Computed values

## tetragonal AuNi2Sc (P4/mmm), neutral Sc_Au center, 32-atom supercell, elemental reference states
r2SCAN+rVV10 results
energy of formation: 1.15 eV